V5Ir in Cmmm by DFT (r2SCAN) -> CIELAB lightness 81, a* (CIELAB colour) 4, CIELAB b* 3, chroma in the CIE L*a*b* colour space 5